- orthorhombic AlCuPt3 in Cmcm, (151) slab: DFT (r2SCAN) work function 5.21 eV
- La2Ni3Ge5 in Ibam, (101) surface, no spin: DFT (r2SCAN) work function 3.71 eV
- fluorite-type In2Au, (110) slab: DFT (r2SCAN) work function 4.34 eV
- trigonal Sn4AgPt3 in P-3m1, (10-11) slab: DFT (r2SCAN) work function 4.48 eV
- Sr4ON in P2/m, (001) surface: DFT (r2SCAN) work function 3.59 eV
- Tm3Sc2Ru2 in C2/c, (100) surface: DFT (r2SCAN) work function 2.62 eV
- monoclinic tantalum trisulfide, (10-1) slab: r²SCAN+rVV10 work function 4.87 eV
- rhombohedral Au2Ta3C2 in R-3m, (0001) slab: DFT (r2SCAN) work function 4.12 eV
- Au in Im-3m, (111) surface: DFT (r2SCAN) work function 5.06 eV [experimental value: Au (fcc, Fm-3m): work function = 5.31 eV ((111) face)]
- orthorhombic Hf3La2 in Cmcm, (100) slab: DFT (r2SCAN) work function 2.55 eV
- Ti4AgGa7Al4 in Pmmm, (112) surface: DFT (r2SCAN) work function 4.27 eV
- trigonal ZnFe3Ti2 in P-3m1, (11-20) slab: DFT (r2SCAN) work function 4.46 eV